Simulation summary

* HfF4 (100), reaction Hf* + 4 F* + 2 Ga(NMe2)3(g) → Hf vacancy + HfF2(NMe2)2(g) + 2 GaF(NMe2)2(g) at a top Hf atom (originally bonded to 6 F), surface unit cell of 1.52 nm²: rev-vdW-DF2//r²SCAN+rVV10 (remark: r2SCAN+rVV10 missed its lab check on which materials etch) ΔE_rxn per atom removed (overall reaction) 3.47 eV
* bulk crystalline BaF2 (Fm-3m), etch reaction BaF2(s) + HI(g) → BaFI(g) + HF(g): RPBE//r²SCAN+rVV10 (remark: only r2SCAN+rVV10 has a lab check's verdict) ΔE_rxn per atom removed (overall reaction) 2.44 eV
* CuCl2 (001), reaction Cu* + 2 Cl* + 2 HBr(g) → Cu vacancy + CuBr2(g) + 2 HCl(g) at a top Cu atom (originally bonded to 4 Cl), surface unit cell of 1.67 nm²: r²SCAN+rVV10 (remark: this method missed its lab check on which materials etch; a lower magnetic state may exist) ΔE_rxn per atom removed (overall reaction) 3.14 eV
* β-ZrF4(-111), reaction Zr* + 4 F* + 2 SiCl4(g) → Zr vacancy + ZrF2Cl2(g) + 2 SiFCl3(g) at a top Zr atom (originally bonded to 6 F), 1.80 nm² cell: RPBE//r²SCAN+rVV10 (remark: r2SCAN+rVV10 missed its lab check on which materials etch) ΔE_rxn per atom removed (overall reaction) 0.08 eV